formula, space group, system, functional, remark, result, expt.
InGa3Al2P6, Pmm2, -, rSCAN, -, calculated widest gap near the Fermi level 1.796 eV; calculated gap between filled and empty levels 1.796 eV, -
GaAl₅Sb₆, R3, "Cd-for-Ga substitution, 1/4 substitution", r2SCAN+D3(BJ)-ATM, -, calculated widest gap near the Fermi level 1.128 eV; calculated gap between filled and empty levels 0.000 eV, -
GaAl₇N₄P₄, Cm, "neutral missing N atom (site 1 of 4), periodic cell with 48 atoms", HSE06, "doubtful: the moment doesn't fit the electron count, so bands are partly filled on this k-mesh", calculated widest gap near the Fermi level 0.227 eV; calculated gap between filled and empty levels 0.000 eV; net spin moment of the cell 2 μB; largest spin moment on one atom 0.077 μB, -
B₆P₃AsSb₂, Cm, "neutral As self-interstitial, periodic cell with 36 atoms", HSE06, -, calculated widest gap near the Fermi level 0.375 eV; calculated gap between filled and empty levels 0.000 eV, -
AuAgS₄, P2/c, "Se-for-S substitution (site 1 of 2), 1/16 substitution", PBEsol, -, calculated widest gap near the Fermi level 0.219 eV; calculated gap between filled and empty levels 0.219 eV, -
Pb4F7I, Cmcm, -, SCAN+rVV10, -, calculated widest gap near the Fermi level 3.234 eV; calculated gap between filled and empty levels 3.234 eV, -
Cd₄Se₃Te, Pc, "Bi-for-Te substitution, 1/4 substitution", r2SCAN, -, calculated widest gap near the Fermi level 0.293 eV; calculated gap between filled and empty levels 0.293 eV, -
Zn₃GaAlN₄, Cc, "neutral missing N atom (site 1 of 4), periodic cell with 36 atoms", HSE06, -, calculated widest gap near the Fermi level 1.461 eV; calculated gap between filled and empty levels 0.459 eV; net spin moment of the cell 1 μB; largest spin moment on one atom 0.104 μB, -
CsNiC₃N₃S₃, P2₁/c, "neutral missing N atom (site 2 of 3), periodic cell with 44 atoms", HISS, -, calculated widest gap near the Fermi level 2.484 eV; calculated gap between filled and empty levels 2.484 eV; net spin moment of the cell 7 μB; largest spin moment on one atom 1.734 μB, -
Ca₈AuBi₅, I4̄, -, HSE06, -, calculated widest gap near the Fermi level 0.893 eV; calculated gap between filled and empty levels 0.893 eV, -
CdSnSiO5, C2/c, "Ga substituting for Si, 1 in 4", HISS, -, calculated widest gap near the Fermi level 2.774 eV; net spin moment of the cell 1 μB; largest spin moment on one atom 0.447 μB, -
KVCl₆, F4̄3m, "neutral missing vanadium atom, periodic cell with 32 atoms", PBEsol, -, calculated widest gap near the Fermi level 0.687 eV; calculated gap between filled and empty levels 0.000 eV, -
YSc₃Al₂N₆, P3̄m1, -, BLYP, -, calculated widest gap near the Fermi level 0.411 eV; calculated gap between filled and empty levels 0.411 eV, -
ZnTe, P6422, "Ge substituting for Zn, 1 in 12", MS-PBEl, -, calculated widest gap near the Fermi level 0.594 eV; calculated gap between filled and empty levels 0.594 eV, undoped ZnTe (F-43m): band gap 2.3 eV (300 K)
Ga₆P₂As₃Sb, Pmm2, "Mg-for-Ga substitution (site 1 of 4), 1/12 substitution", r2SCAN+SOC, -, calculated widest gap near the Fermi level 0.401 eV; calculated gap between filled and empty levels 0.000 eV, -
Na₃InCl₆, R3̄, "Te-for-Cl substitution, 1/18 substitution", LDA, -, calculated widest gap near the Fermi level 2.029 eV; calculated gap between filled and empty levels 0.096 eV, -